DFT results

Cd4ZnS5 (space group R3m), neutral Zn vacancy, Zn-rich | DFT (r2SCAN) | defect formation enthalpy ΔHf 4.0 eV
BC7Nb8 (space group Fm-3m), non-spin-polarized | DFT (r2SCAN) | calculated bandgap energy 0.0 eV
CoPaZr (space group P4/mbm), (111) facet, non-spin-polarized | DFT (r2SCAN) | WF 3.5 eV
Sr3PdSb2 (space group Pnma) | DFT (r2SCAN) | V/N 32 Å³ per atom